Simulation summary

compound, space group, functional, remark, enthalpy of mixing ΔH_mix from the P42/mnm end members TiO2 and SiO2 [meV per atom]
TiSiO4 (titanium orthosilicate), I41md, DFT (r2SCAN), doubtful: it includes the strain energy of another functional's geometry, 82.88